First-principles data

formula & space group & case & functional & largest lasting moment of a d shell in the paramagnet [μB] & largest instantaneous moment of a d shell [μB] & mass enhancement of the quasiparticles \\
\hline
AgCu$_2$InS$_4$ & I$\bar{4}$2m, tetragonal & fixed AgCu$_2$GaS$_4$ cell & PBEsol+DMFT & 0.029 & 0.462 & 1.013 \\